According to LDA on r2SCAN+rVV10 geometries, an isolated slab with 6 metal-atom layers built from bulk P42/nmc HfO2 in the (110) orientation (indices based on a 3.6 × 3.6 × 5.2 Å unit cell, 2×1 supercell, no adsorbates, symmetry imposed) (remark: not checked against measurements) has an energy of the crystal that it was cut from relative to the bulk monoclinic (P21/c) phase of 114.6 meV per cation.